First-principles data

formula  symmetry  system  theory  result
Ga$_2$Ir$_2$Sc  I4/mmm, tetragonal  -  DFT-LDA  density of states within about 0.2 eV of the Fermi level 0.535 states/eV per atom
CuNi$_2$Sc$_3$  P4/mmm, tetragonal  -  rev-vdW-DF2  density of states within about 0.2 eV of the Fermi level 0.701 states/eV per atom
CLu$_5$  R$\bar{3}$m, rhombohedral  -  SG4  density of states within about 0.2 eV of the Fermi level 1.058 states/eV per atom
ZrZnCu4  F-43m  -  r2SCAN meta-GGA  density of states within about 0.2 eV of the Fermi level 0.242 states/eV per atom
BaGaGeZn$_2$  I$\bar{4}$m2, tetragonal  -  MS-PBEl  density of states within about 0.2 eV of the Fermi level 0.404 states/eV per atom
GeInSb$_2$  R$\bar{3}$m, rhombohedral  -  AM05  density of states within about 0.2 eV of the Fermi level 0.509 states/eV per atom; mean Fermi velocity 9.926 10⁵ m/s
CoIrNbRu  Pmmm, orthorhombic  at 1.5 GPa  HSE06 hybrid DFT  density of states within about 0.2 eV of the Fermi level 0.464 states/eV per atom; mean Fermi velocity 5.985 10⁵ m/s
MnRh2Ga  Fm-3m  -1.5% uniaxial strain along [001]  DFT (PBEsol)  density of states within about 0.2 eV of the Fermi level 0.615 states/eV per atom; mean Fermi velocity 2.185 10⁵ m/s; spin polarisation near the Fermi level 86.99 %; largest spin moment on one atom 3.402 μB; energy relative to the unstrained cell 1.852 meV/atom; uniaxial stress, positive in tension -2.957 GPa
BaCuSn3  I4mm  -  DFT-LDA  density of states within about 0.2 eV of the Fermi level 0.289 states/eV per atom
MgRh5  P-62m  -  DFT-LDA  density of states within about 0.2 eV of the Fermi level 1.234 states/eV per atom
Al$_3$Rh$_2$W  P4/mmm, tetragonal  -  HSE06 hybrid DFT  density of states within about 0.2 eV of the Fermi level 0.413 states/eV per atom
Au$_2$BaGa  R$\bar{3}$m, rhombohedral  at the lattice parameters of BaCu$_2$Ga  DFT (PBEsol)  density of states within about 0.2 eV of the Fermi level 0.467 states/eV per atom; mean Fermi velocity 6.999 10⁵ m/s; Drude plasma energy (mean over directions) 5.936 eV; Drude plasma energy (in the basal plane) 6.870 eV; resistivity times mean free path, ρλ (mean over directions) 12.12 10⁻¹⁶ Ω m²; resistivity times mean free path, ρλ (in the basal plane) 9.429 10⁻¹⁶ Ω m²
Ag$_2$CuSiTe$_4$  I$\bar{4}$2m, tetragonal  +2% strain applied along the [001] axis  r²SCAN+SOC  density of states within about 0.2 eV of the Fermi level 0.437 states/eV per atom; energy relative to the unstrained cell 1.115 meV/atom; uniaxial stress, positive in tension 0.664 GPa
PtSTe$_3$Ti  P3m1, trigonal  -  r²SCAN+D3(BJ)  density of states within about 0.2 eV of the Fermi level 0.530 states/eV per atom; spin polarisation near the Fermi level 65.73 %; shear modulus (Hill average) 18.42 GPa; Young's modulus (Hill average) 47.36 GPa; elastic constant C11 104.0 GPa; elastic constant C12 43.93 GPa
Cu$_2$NiSn$_4$  C2/m, monoclinic  -1% strain applied along the [001] axis  DFT-LDA  density of states within about 0.2 eV of the Fermi level 0.330 states/eV per atom; energy relative to the unstrained cell 0.560 meV/atom; uniaxial stress, positive in tension -1.128 GPa
Mg$_3$S$_4$Sn  P4/mmm, tetragonal  +3.6% shear, axes [100] and [001]  WC  density of states within about 0.2 eV of the Fermi level 0.022 states/eV per atom